the gas-phase oxygen transfer Rh(Me-amd)(CO)2 + N2O → RhO(Me-amd)(CO)2 + N2, Me-amd: N,N'-dimethylacetamidinate by PBE0-D3(BJ)//ωB97X-D3(BJ) (remark: the same calculation in ωB97M-V missed its lab check on activation energies; part of the path wasn't followed, so the barrier may be higher; a far lower saddle may exist) => ΔH‡(298 K) relative to separated reactants on the singlet surface 191.6 kJ/mol
gas-phase abstraction Mo((CH3)3CN)2Cl2 + CH3 → Mo((CH3)3CN)2Cl + CH3Cl by PBE0-D3(BJ)//ωB97X-D3(BJ) (remark: the same calculation in ωB97M-V missed its lab check on activation energies) => activation enthalpy at 298 K relative to the separated reactants on the doublet surface 71.7 kJ/mol
gas-phase oxidative addition IrCp + NH3 → IrH(NH2)Cp by CCSD(T)//ωB97X-D3(BJ) (remark: the same calculation in ωB97M-V missed its lab check on activation energies; strong spin-orbit coupling is left out; its basis overbinds saddles with such heavy atoms, so the barrier is probably too low) => ΔH‡(298 K) relative to separated reactants on the singlet surface -100.1 kJ/mol
gas-phase reaction of platinum acetylacetonate, Pt(acac)2, with atomic oxygen to form Pt(CH3C(O)CHC(CH2)O)(acac) and OH, acac: acetylacetonate by PBE0-D3(BJ)//ωB97X-D3(BJ) (remark: the same calculation in ωB97M-V missed its lab check on activation energies) => H(TS) − H(separated reactants) at 298 K on the triplet (S = 1) surface -3.0 kJ/mol
protonolysis reaction TaHBr4(g) + H2(g) → TaH2Br3(g) + HBr(g) by r2SCAN-D4//ωB97X-D3(BJ) (remark: the same calculation in ωB97M-V missed its lab check on activation energies; the saddle lies below the separated products) => ΔH‡(298 K) relative to separated reactants on the singlet surface 134.2 kJ/mol
protonolysis reaction TiCl4(g) + PH3(g) → Ti(PH2)Cl3(g) + HCl(g) by ωB97M-V//ωB97X-D3(BJ) (remark: this method missed its lab check on activation energies) => ΔH‡(298 K) relative to separated reactants on the singlet surface 155.3 kJ/mol
the gas-phase silylation HfCl4 + Si2Cl6 → Hf(SiCl3)Cl3 + SiCl4 by PW6B95-D3(BJ)//ωB97X-D3(BJ) (remark: not checked against measurements) => ΔH‡(298 K) relative to separated reactants on the singlet surface 158.2 kJ/mol
gas-phase ligand exchange via proton transfer AlF3 + CH3C(O)OH → Al(CH3C(O)O)F2 + HF by PBE0-D3(BJ)//ωB97X-D3(BJ) (remark: the same calculation in ωB97M-V missed its lab check on activation energies; the saddle lies below the separated products) => ΔH‡(298 K) relative to separated reactants on the singlet surface -57.8 kJ/mol
the gas-phase protolysis MoOCl4 + CH3SH → MoO(CH3S)Cl3 + HCl by CCSD(T)//ωB97X-D3(BJ) (remark: the same calculation in ωB97M-V missed its lab check on activation energies; its basis overbinds saddles with such heavy atoms, so the barrier is probably too low) => ΔH‡(298 K) relative to separated reactants on the singlet surface 8.0 kJ/mol
protonolysis reaction Sn(OH)Cl3(g) + H2O(g) → Sn(OH)2Cl2(g) + HCl(g) by PW6B95-D3(BJ)//ωB97X-D3(BJ) (remark: the same calculation in ωB97M-V missed its lab check on activation energies; the saddle lies below the separated products) => ΔH‡(298 K) relative to separated reactants on the singlet surface 50.3 kJ/mol
protonolysis reaction WBr3I2(g) + HI(g) → WBr2I3(g) + HBr(g) by PW6B95-D3(BJ)//ωB97X-D3(BJ) (remark: the same calculation in ωB97M-V missed its lab check on activation energies; strong spin-orbit coupling is left out) => activation enthalpy at 298 K relative to the separated reactants on the doublet surface 6.7 kJ/mol
gas-phase abstraction Pt(MeCp)(CH3)3 + O → Pt(cyclo[C(CH2)CHCHCHCH])(CH3)3 + OH by r2SCAN-D4//ωB97X-D3(BJ) (remark: the same calculation in ωB97M-V missed its lab check on activation energies) => H(TS) − H(separated reactants) at 298 K on the triplet (S = 1) surface -40.5 kJ/mol
gas-phase ligand exchange via proton transfer RhCl3 + HN(CH3)2 → Rh(N(CH3)2)Cl2 + HCl by ωB97M-V//ωB97X-D3(BJ) (remark: this method missed its lab check on activation energies; the saddle lies below the separated products; a ground state's spin is unsure) => ΔH‡(298 K) relative to separated reactants on the singlet surface -51.3 kJ/mol
gas-phase protolysis Si(CH3)(N(CH3)2)(OCH3)2 + CH3OH → Si(N(CH3)2)(OCH3)3 + CH4 by ωB97M-V//ωB97X-D3(BJ) (remark: this method missed its lab check on activation energies) => ΔH‡(298 K) relative to separated reactants on the singlet surface 159.3 kJ/mol
the gas-phase oxidative addition RhCl(CO) + PH3 → RhH(PH2)Cl(CO) by PBE0-D3(BJ)//ωB97X-D3(BJ) (remark: the same calculation in ωB97M-V missed its lab check on activation energies) => H(TS) − H(separated reactants) at 298 K on the triplet (S = 1) surface -14.1 kJ/mol
protonolysis reaction GeCl3NH2(g) + NH3(g) → GeCl2(NH2)2(g) + HCl(g) by PBE0-D3(BJ)//ωB97X-D3(BJ) (remark: the same calculation in ωB97M-V missed its lab check on activation energies; the saddle lies below the separated products) => ΔH‡(298 K) relative to separated reactants on the singlet surface 23.1 kJ/mol
the gas-phase ligand exchange SiH3Br + AlH3 → SiH4 + AlH2Br by PW6B95-D3(BJ)//ωB97X-D3(BJ) (remark: not checked against measurements) => ΔH‡(298 K) relative to separated reactants on the singlet surface -9.1 kJ/mol
the gas-phase ligand exchange Ir(acac)(CO)2 + GeH4 → IrH(CO)2 + GeH3OC(CH3)(CHC(CH3)(O)), acac: acetylacetonate by r2SCAN-D4//ωB97X-D3(BJ) (remark: not checked against measurements; the saddle lies below the separated products) => ΔH‡(298 K) relative to separated reactants on the singlet surface 133.3 kJ/mol
the gas-phase reaction Hf(CH3O)(MeCp)2(CH3) + Si(O)(OSiH3)2 → Hf(OSi(OSiH3)2(cyclo[C(CH3)CHCHCHCH]))(CH3O)(MeCp)(CH3), second reactant: a molecular model of a silanone, which is an Si=O; surface modeled: silica by PW6B95-D3(BJ)//ωB97X-D3(BJ) (remark: not checked against measurements) => ΔH‡(298 K) relative to separated reactants on the singlet surface 5.9 kJ/mol
the gas-phase protolysis Sn(CH3)4 + HCOOH → Sn(HCOO)(CH3)3 + CH4 by PBE0-D3(BJ)//ωB97X-D3(BJ) (remark: the same calculation in ωB97M-V missed its lab check on activation energies) => ΔH‡(298 K) relative to separated reactants on the singlet surface 91.2 kJ/mol
gas-phase reaction HfCp2Cl2 + Si(NH2)4 → Hf(NH2)Cp2Cl + SiCl(NH2)3, second reactant: a molecular model of an amino group; surface modeled: silicon nitride by PW6B95-D3(BJ)//ωB97X-D3(BJ) (remark: not checked against measurements; part of the path wasn't followed, so the barrier may be higher) => ΔH‡(298 K) relative to separated reactants on the singlet surface 79.8 kJ/mol
the gas-phase reaction Mo(MeCp)(CO)(NO) + Si(CH3)(OSiH3)3 → Mo(Si(OSiH3)3)(MeCp)(CH3)(CO)(NO), second reactant: a molecular model of a methyl; surface modeled: a low-k organosilicate by PBE0-D3(BJ)//ωB97X-D3(BJ) (remark: not checked against measurements; part of the path wasn't followed, so the barrier may be higher) => ΔH‡(298 K) relative to separated reactants on the singlet surface -15.5 kJ/mol
abstraction reaction Ti(CH3)Cl3 + CH3 → Ti(CH2)Cl3 + CH4 in the gas phase by CCSD(T)//ωB97X-D3(BJ) (remark: the same calculation in ωB97M-V missed its lab check on activation energies; its basis overbinds saddles with such heavy atoms, so the barrier is probably too low) => activation enthalpy at 298 K relative to the separated reactants on the doublet surface 35.7 kJ/mol
the gas-phase reaction HfCpCl3 + Si(OCH3)(OSiH3)3 → Hf(CH3O)Cl3 + Si(OSiH3)3(cyclo[CHCHCHCHCH]), second reactant: a molecular model of a methoxy group; surface modeled: silica by ωB97M-V//ωB97X-D3(BJ) (remark: not checked against measurements; another of the model's groups binds in the highest saddle, which may lie too low) => ΔH‡(298 K) relative to separated reactants on the singlet surface 111.6 kJ/mol